Calculated properties

## Cu₃Zr (101̄0) surface [P6₃/mmc], film thickness 9.7 Å
GAM results
work function: 3.58 eV

## BiMg₅ (101̄0) surface [P6̄2m], film thickness 9.6 Å
r2SCAN results
work function: 3.51 eV

## Bi₄Sb₂SeTe₈ [Cm]
r2SCAN+D3(BJ) results
mean spacing of the layers: 10.44 Å

## AuIn₃Pd₅ [P6₃/mcm], neutral palladium monovacancy (V_Pd) (11-fold site), 36-atom supercell, elemental reference states
vdW-DF-C09 results
remark: doubtful: it includes the strain energy of another functional's geometry
formation energy: 0.73 eV

## AsGa₆N₂P₃ [P3m1], neutral arsenic monovacancy (V_As), 48-atom supercell, elemental reference states
PBEsol+D3(BJ) results
remark: doubtful: it includes the strain energy of another functional's geometry
formation energy: 2.12 eV

## Fe₄MgTi [F4̄3m], manganese on the magnesium site (Mn_Mg), substituted fraction x = 1/4
PBEsol results
remark: doubtful
substitution energy: 0.08 eV

## Ag₄CdS₄Se₄Si₂Zn [P1]
HSE06 results
mean distance from Cd to its 4 nearest neighbours: 2.605 Å

## HfTeSe4 [C2/m], sheet, 1 layer
rVV10 results
remark: doubtful
mean electron effective mass: 0.16 electron masses

## La₅Mg₆Sr, (001)-oriented slab, approx. thickness: 8 Å, orientation: {110} (parent cubic basis)
optB88-vdW results
remark: doubtful
density of states within about 0.2 eV of the Fermi level: 1.292 states/eV per atom

## NbPt₅V₄ (101) surface [P4/mmm], film thickness 10.7 Å
r2SCAN+SOC results
remark: doubtful: the cells may differ in a second way, such as a distortion that only some of them made, so their differences needn't come from the stated change
density of states within about 0.2 eV of the Fermi level: 0.925 states/eV per atom

## CrIr₅PdRh [P4/mmm]
r2SCAN results
remark: doubtful
net magnetic moment: 0.03 μB per atom

## V2MoSi [P42/mmc], neutral Si vacancy, 32-atom cell
HSE06 results
remark: doubtful: the average over energy may be far from the value at the Fermi level itself, and can even change the other way
density of states within about 0.4 eV of the Fermi level: 0.574 states/eV per atom

## Nb5Al [Cmmm], (010) surface, 13.6 Å film
r2SCAN+SOC results
density of states within about 0.2 eV of the Fermi level: 0.955 states/eV per atom

## Sc2Pd2Pb [P4/mbm]
HSE06 results
formation energy: -0.94 eV per atom

## SrIrBN [P4/nmm]
PBEsol results
formation energy: -0.81 eV per atom

## FeNb₈ (010) surface [Fmmm], film thickness 9.7 Å
HSE06 results
remark: doubtful: it includes the strain energy of another functional's geometry
surface energy: 2.44 J/m²

## GdS₂ (001) surface [P2₁/c], film thickness 11.6 Å
r2SCAN results
ionization potential: 5.59 eV

## Al5As4Sb [Cm], neutral As vacancy (site 4 of 4), 50-atom cell, from the pure elements
HSE06 results
remark: doubtful: it includes the strain energy of another functional's geometry
formation energy: 4.48 eV

## PSbZr₂ [P6₃/mmc], hafnium on the zirconium site (Hf_Zr), substituted fraction x = 1/16
r2SCAN-L results
density of states within about 0.4 eV of the Fermi level: 0.319 states/eV per atom

## BrPoSc [Pmmn]
HSE06+D3 results
lattice constant a: 3.981 Å
lattice constant b: 5.968 Å
lattice constant c: 8.004 Å
density: 5.830 g/cm³
mean distance to the nearest neighbour: 2.773 Å
mean spacing of the layers: 8.004 Å

## Ag₄BaZn [P6̄m2]
MACE-MPA-0 (machine-learned potential) results
bulk modulus: 48 GPa

## Ga₂NTi₆ [P4/mmm], neutral nitrogen monovacancy (V_N), 36-atom host supercell
r2SCAN+SOC results
density of states within about 0.4 eV of the Fermi level: 1.014 states/eV per atom

## AlMnRh₂ [Fm3̄m], chromium on the manganese site (Cr_Mn), substituted fraction x = 1/8
r2SCAN results
substitution energy: 0.61 eV

## RhSi₂ [C2/m], palladium on the rhodium site (Pd_Rh) (site 2 of 2), substituted fraction x = 1/12
PBEsol results
substitution energy: 0.64 eV

## YNpSb2 [P4/mmm]
PET-OMat-S (machine-learned potential) results
bulk modulus: 56 GPa

## Au₂Sn₂Sr (100) surface [P4/nmm], film thickness 4.6 Å
PBEsol results
surface energy: 0.67 J/m²

## YNbIr2Sb2 [Pmn21], (010) surface, 9.0 Å film
LDA results
remark: doubtful: it includes the strain energy of another functional's geometry
surface energy: 1.53 J/m²

## AlN₂Ti (112̄0) surface [R3̄m], film thickness 7.2 Å
PBEsol results
density of states within about 0.2 eV of the Fermi level: 0.397 states/eV per atom

## Cu₄La₅Zn (101) surface [P4/mmm], film thickness 3.5 Å
PBEsol results
surface energy: 1.16 J/m²

## W4AlSe8 [F-43m], (001) surface, 5.1 Å film
HSE03 results
density of states within about 0.2 eV of the Fermi level: 0.380 states/eV per atom

## CoNi [P-6m2], (11-20) surface, 4.9 Å film
PBEsol results
mean distance to the nearest neighbour: 2.371 Å
distance between the film's outermost nuclei: 3.532 Å
shortest distance between two atoms: 2.347 Å

## AgCuFe₂O₄ [P6̄m2], gold on the silver site (Au_Ag), substituted fraction x = 1/4
r2SCAN results
lattice constant a: 3.028 Å
lattice constant c: 11.96 Å
mean distance from the doped site to its 2 nearest neighbours: 2.034 Å
change in volume per atom: 0.001 %